wurtzite GaN (P63mc), As on N's site next to Fe on Ga's site, charge -1, spin 2, about C1 symmetry, nucleus: Ga with 4 N at 1.91 to 1.96 Å, 3.15 Å from the atom with the most spin, mean of 2 alike
functional: PBEsol on HSE06 geometries
e²qQ/h for ⁶⁹Ga: -12.0 MHz
atomic spin population (Voronoi partitioning): 0.011 electrons